We ran r2SCAN+SOC on the (010) surface of RhPtGe2 (space group Pmn21) (5.5 Å film) and found that its electronic DOS in a window of about ±0.2 eV centered on the Fermi energy is 0.552 states/eV per atom.
When Nb2Zr2B3 (space group C2/m) is calculated with r2SCAN, the Debye temperature from elastic wave velocities is 542.0 K.
When Zr7Sc (space group Immm) is calculated with PBEsol, the Debye temperature from elastic wave velocities is 307.3 K.
We ran r2SCAN on KRbAsOF5 (space group Imm2) and found that its E_form is -2.6 eV/atom.
We ran PBEsol on the (010) face of Cd2Pb4S3Se3 (space group C2/m) (18.5 Å film) and found that its VBM depth below vacuum is 4.3 eV.
We ran r2SCAN on VCoO4 (space group C2/m) and found that its length of lattice vector a is 11.61 Å, its lattice constant b is 3.658 Å, its cell parameter along the c axis is 6.260 Å, its theoretical density is 4.566 g/cc, its ⟨dNN⟩ is 1.762 Å and its conventional-cell β is 107.9 degrees.
When Ru6NbTa3Ca2 (space group I4mm) is calculated with r2SCAN, the electronic DOS in a window of about ±0.4 eV centered on the Fermi energy is 0.529 states/eV per atom, the modulus of rigidity (Hill average) is 81.99 GPa, the VRH Young's modulus is 206.9 GPa, the formation energy referenced to the P4/mmm phases of CaNb2Ru3 and CaTa2Ru3 is 0.669 meV per atom, the Hill-averaged Poisson ratio is 0.262 and the longitudinal sound speed in the polycrystalline material is 4.885 km s⁻¹.
When Hg2Cd3S2Se3 (space group R3m) is calculated with MACE-MPA-0+D3(BJ) (machine-learned potential), the K0 is 49 GPa.
When Al substituting for Mg in CaMg4Pd2 (space group P42/mnm) (1 in 16) is calculated with HSE12s, the electronic DOS in a window of about ±0.4 eV centered on the Fermi energy is 0.364 states/eV per atom.
We ran r2SCAN on Cd replacing Al (site 6 of 7) in Al7GaP3As5 (space group Pm) (1 in 14) and found that its substitution energy E_sub is 1.8 eV.
We ran vdW-DF on a neutral vacant Au site in AuNi2Sc (space group P4/mmm) (32-atom cell) (remark: doubtful) and found that its electronic DOS in a window of about ±0.4 eV centered on the Fermi energy is 0.186 states/eV per atom.
When Ga substituting for Zn in Mg6ZnAl (space group C2/m) (1 in 4) is calculated with r2SCAN, the substitution energy E_sub is -0.1 eV.
We ran HSE06 on a neutral vacant P site in CuBaPS4 (space group I-4) (28-atom cell, from the pure elements) (remark: doubtful: it includes the strain energy of another functional's geometry) and found that its defect formation energy is 2.0 eV.
When HfZr2NbS8 (space group C2/m) is calculated with LDA, the E_form is -1.6 eV/atom.
When the (001) face of Ti3Ta2C5 (space group Immm) (7.7 Å film) is calculated with r2SCAN, the theoretical bandgap is 0.0 eV.
When the (010) face of Al3CuRu2 (space group Cmmm) (18.7 Å film) is calculated with LDA, the E_vac − EF is 5.0 eV.